Computed values

trigonal SnSSe (P3m1), 2D sheet, layer number N = 1 | LAK | hole effective mass (harmonic mean over directions) 0.402 m_e
CdSnPbCl6 (P312) | LDA (remark: doubtful) | hole effective mass (harmonic mean over directions) 0.810 m_e
monoclinic Zr₃Ge₃N₈ (C2) | GGA-PBE | hole effective mass (harmonic mean over directions) 0.999 m_e
MoSeTe (P63mc) | optB88-vdW | hole effective mass (harmonic mean over directions) 1.091 m_e
WMoS3Se (Cm), sheet, 2 layers | vdW-DF-cx | hole effective mass (harmonic mean over directions) 1.020 m_e
orthorhombic ordered W₀.₅Mo₀.₅Se₂ (Pmmn), 2D sheet, layer number N = 1 | optB88-vdW | hole effective mass (harmonic mean over directions) 0.563 m_e
rhombohedral MgCdSnGeO₆ (R3) | WC | hole effective mass (harmonic mean over directions) 1.877 m_e
monoclinic ordered HfS₀.₇₅Se₁.₂₅ (Cm), 2D sheet, layer number N = 1 | optB88-vdW | hole effective mass (harmonic mean over directions) 0.189 m_e
ordered PbSe₀.₅S₀.₅, 2D sheet | GGA-PBEsol | hole effective mass (harmonic mean over directions) 0.132 m_e
orthorhombic Cd₂Hg₂ZnS₅ (Imm2) | GGA-PBEsol | hole effective mass (harmonic mean over directions) 0.152 m_e | Hill shear modulus 18.90 GPa | VRH-averaged elastic modulus E 51.61 GPa | Poisson's ratio from the Hill-averaged bulk and shear moduli 0.365 | polycrystalline longitudinal sound velocity 3.879 km s⁻¹
monoclinic ordered SnS₀.₅Se₁.₅ (P2₁/m), 2D sheet, 2-layer | PBEsol+D3(BJ) | hole effective mass (harmonic mean over directions) 0.356 m_e
CsRb3Cl4 (Im-3m) | GGA-PBEsol | hole effective mass (harmonic mean over directions) 1.601 m_e | Hill shear modulus 11.38 GPa | VRH-averaged elastic modulus E 28.62 GPa | maximum zone-centre vibrational frequency of the computational cell 137.8 cm⁻¹ | E_mix (ref. RbCl and CsCl, both Pm3̄m) 7.904 meV/atom | Poisson's ratio from the Hill-averaged bulk and shear moduli 0.258
SiTeS (I212121) | GGA-PBE | hole effective mass (harmonic mean over directions) 0.762 m_e | Hill shear modulus 13.54 GPa | VRH-averaged elastic modulus E 32.63 GPa | maximum zone-centre vibrational frequency of the computational cell 486.3 cm⁻¹ | E_mix (ref. SiS₂ and SiTe₂, both I4̄2d) 30.97 meV/atom | Poisson's ratio from the Hill-averaged bulk and shear moduli 0.205
trigonal Mg₃ZnCd₂S₃Se₃ (P31m) | GGA-PBEsol | hole effective mass (harmonic mean over directions) 0.345 m_e | Hill shear modulus 17.57 GPa | VRH-averaged elastic modulus E 47.70 GPa | maximum zone-centre vibrational frequency of the computational cell 326.0 cm⁻¹ | E_mix (ref. MgZnSSe and MgCdSSe, both P3m1) -4.310 meV/atom | Poisson's ratio from the Hill-averaged bulk and shear moduli 0.358
BaSrZrTiO6 (F-43m) | SCAN (remark: doubtful) | hole effective mass (harmonic mean over directions) 1.198 m_e
2H beta-gallium(II) selenide, 2D sheet, layer number N = 1 | LDA | hole effective mass (harmonic mean over directions) 2.844 m_e
tetragonal Hf₂SnGeO₈ (I4̄m2) | GGA-PBEsol (remark: doubtful) | hole effective mass (harmonic mean over directions) 1.597 m_e
MgSn3O4 (Amm2) | r²SCAN | hole effective mass (harmonic mean over directions) 0.939 m_e
monoclinic Bi₂Sb₂Se₃Te₃ (Cm) | r²SCAN+rVV10 (remark: doubtful: the gap is so narrow that the bands may be inverted) | hole effective mass (harmonic mean over directions) 0.110 m_e
orthorhombic Cu₂WP₂Cl₂ (Fmm2) | PBE+D3(BJ) (remark: doubtful: the gap is so narrow that the bands may be inverted) | hole effective mass (harmonic mean over directions) 0.785 m_e
tetragonal Pb₃SSeTe (I4mm) | GGA-PBE | hole effective mass (harmonic mean over directions) 0.146 m_e
trigonal CsRbPb₂Sn₂O₇ (P3) | GGA-PBEsol | hole effective mass (harmonic mean over directions) 3.686 m_e | E_mix (ref. Cs₂Pb₂Sn₂O₇ and Rb₂Pb₂Sn₂O₇, both P3̄) 1.325 meV/atom
triclinic NaLiAg₈Cl₁₀ (P1̄) | GGA-PBE (remark: doubtful) | hole effective mass (harmonic mean over directions) 1.343 m_e
trigonal ordered InSe₀.₅S₀.₅ (P3m1), 2D sheet, layer number N = 1 | LDA | hole effective mass (harmonic mean over directions) 3.890 m_e